Computed values

GGA-PBEsol predicts that CuSnAs2 in I-42d, No. 122 has a formation enthalpy of 0.02 eV atom⁻¹.

r²SCAN predicts that LiInO2 in I-42d, No. 122 has a formation enthalpy of -1.85 eV atom⁻¹.

SevenNet-l3i5 (machine-learned potential) gives Fe2Pd5Pt in I4/mmm a formation enthalpy of -0.15 eV atom⁻¹.

GGA-PBEsol gives Mg4Te5O3 in R3, No. 146 a formation enthalpy of -1.00 eV atom⁻¹.